Calculated properties

HISS gives a two-dimensional crystal of ordered In<sub>0.5</sub>Ga<sub>0.5</sub>Se (space group No. 25) (1-layer slab) a calculated E<sub>g</sub> (direct) of 2.952 eV. BLYP gives Sc<sub>4</sub>CSe<sub>2</sub>S (space group No. 65) a formation energy from the elements of -1.47 eV per atom.